DFT results

We ran harmonic transition-state theory on RPBE//rev-vdW-DF2 on the reaction Ru(EtCp)(dmpd)* → Ru(dmpd)* + (EtCp)* on Ru(0001) precovered with 7.5 NH per nm² (1.59 nm² cell, dmpd: 2,4-dimethylpentadienyl) (remark: the layer has a lower arrangement that the search missed; DFT didn't follow the whole path; may be too fast, as any rise to the separated fragments isn't counted; the reactant is unbound in this method, so this means little) and found that its log10 of the forward rate coefficient in s⁻¹ at 200 °C is -12.1, its log10 of the forward rate coefficient in s⁻¹ at 300 °C is -7.5 and its log10 of the forward rate coefficient in s⁻¹ at 400 °C is -4.3.